| Formula | Space group | Theory | Directionally averaged hole effective mass (harmonic mean) [m0] |
|---|---|---|---|
| HgZn3Te4 | Cm | r²SCAN | 0.220 |